* interstitial O near the interface of SiO2 on the polar faces of Al0.25Ga0.75N, 0.4 Å into the amorphous SiO2 from interface 2, the N face, (000-1), of Al0.25Ga0.75N against SiO2, bonded to 1 N + 1 Si at charge +1, bonded to 1 Al + 1 Ga + 1 Si at charge -2: TASK (remark: one site in one model; a metastable level in HSE06; the same calculation in HSE06 missed its lab check) (0/-1) charge transition level above the VBM of Al0.25Ga0.75N 2.81 eV